compound & symmetry & system & theory & remark & result \\
\hline
CdClF & P4/nmm, no. 129 & - & rev-vdW-DF2 & - & average volume per atom 16.1 Å³/atom \\
garnet-type Cd$_3$Sc$_2$Ge$_3$O$_{12}$ & - & - & r2SCAN & without LO-TO splitting & ω$_{max}$(Γ) 827 cm-1 \\
TaVO5 & Cmcm & - & r2SCAN+rVV10 & - & net magnetization 0.00 μB per atom \\
Ca3Pd & Cmcm & wavelength: 633, thickness: 10 & PBEsol & - & CIELAB chroma 17; fraction of incident solar radiation absorbed by a flat surface 34 %; daylight transmittance at a film thickness of 10 nm 52 %; width of the energy window where the principal components of Re ε differ in sign 0.00 eV; absolute reflectance anisotropy between polarizations at 633 nm 7 points \\